barium copper silicide BaCu2Si [P63/mmc, hexagonal], (10-10) facet, film 10.7 angstroms in thickness by HSE06 -> calculated E_gap 0.00 eV
intermetallic Ti2TaZn [P4/mmm, tetragonal], (110) facet, film 6.8 angstroms in thickness by PBEsol -> calculated E_gap 0.00 eV
indium aluminum selenide InAl2Se3 [C2/m, monoclinic] by MGGAC -> calculated E_gap 2.32 eV
Cu2SiO3 [Cmc21], (110) surface, 4.7 Å film by sX-LDA -> calculated E_gap 3.04 eV
yttrium hafnium nitride YHf2N3 [P-3m1, trigonal], (11-20) facet, film 4.9 angstroms in thickness by r2SCAN -> calculated E_gap 0.00 eV
Ga5P2As2Sb [C2] by TM -> calculated E_gap 1.16 eV
intermetallic MgNiIn [Pnma, orthorhombic], (100) facet, film 8.5 angstroms in thickness by HSE06 -> calculated E_gap 0.00 eV
intermetallic RhPt [I41/amd, tetragonal], (110) facet, film 6.8 angstroms in thickness by HSE12s -> calculated E_gap 0.00 eV
FePd4Ni7 [P2/m] by HSE06 -> calculated E_gap 0.00 eV
Y5Rh2O12 [C2/m] by r2SCAN -> calculated E_gap 0.00 eV
magnesium cadmium zinc telluride MgCdZnTe3 [Imm2, orthorhombic], (010) facet, film 8.9 angstroms in thickness by mTASK -> calculated E_gap 3.20 eV
niobium oxydibromide [P-1, triclinic], 2D sheet, 1-layer by HSE12s -> calculated E_gap 1.86 eV
cadmium lead tantalum oxide Cd3PbTa4O14 [R-3m, rhombohedral] by LC-ωPBE -> calculated E_gap 8.60 eV
CaSbO4 [P-1, triclinic], (100) facet, film 15.4 angstroms in thickness by HSE06 -> calculated E_gap 4.07 eV
intermetallic Sc6Ru5Co [Immm, orthorhombic], (001) facet, film 6.7 angstroms in thickness by PBEsol -> calculated E_gap 0.00 eV
intermetallic BaMg2Bi2 [Fmmm, orthorhombic] by HSEsol -> calculated E_gap 0.55 eV